| Compound | Symmetry | Case | Functional | Remark | Result |
|---|---|---|---|---|---|
| LuMg4La3 | P4/mmm | +0.75% biaxial strain in the (001) plane | rev-vdW-DF2 | - | electronic density of states near the Fermi level (within about 0.2 eV) 1.054 states/eV per atom |
| MnScNS | P4/mmm | - | r2SCAN+SOC | - | electronic density of states near the Fermi level (within about 0.2 eV) 0.222 states/eV per atom; largest single-site spin moment (m_max) 4.133 μ_B; largest orbital moment magnitude on any atom 0.004 μ_B |
| Hf3S4Te2 | P3m1 | - | rev-vdW-DF2 | - | electronic density of states near the Fermi level (within about 0.2 eV) 0.265 states/eV per atom |
| PdCo4Mn | P3m1 | - | DFT (PBEsol) | doubtful | electronic density of states near the Fermi level (within about 0.2 eV) 1.136 states/eV per atom; spin polarisation near the Fermi level -14.60 %; largest single-site spin moment (m_max) 1.674 μ_B; magneto-crystalline anisotropy energy per atom (positive values indicate an easy axis) 0.007 meV per atom; magneto-crystalline anisotropy energy (MAE) per volume (positive values favour an easy axis) 0.105 MJ/m³; μ_orb of the most magnetic element 0.069 μ_B |